Simulation summary

| Crystal | System | Method | Remark | log10 of the rate coefficient for crossing the barrier, in s⁻¹, at 400 °C | log10 of the rate coefficient for crossing the barrier, in s⁻¹, at 600 °C | log10 of the rate coefficient for crossing the barrier, in s⁻¹, at 800 °C | log10 of the rate coefficient for crossing the barrier, in s⁻¹, at 1000 °C |
|---|---|---|---|---|---|---|---|
| otherwise hydrogen-terminated Si(001) 2x1 surface with non-rebonded SB-type steps | reaction GeH3* + H* → GeH2* + H2(g) (elimination from an adsorbed fragment; the group's H leaves with the other site's H) at two neighbouring atoms of a step's edge (Si-GeH3 and Si-H), surface supercell of 4.73 nm² | transition-state theory on rev-vdW-DF2//r2SCAN+rVV10 | not checked against measurements | -1.1 | 2.6 | 4.9 | 6.5 |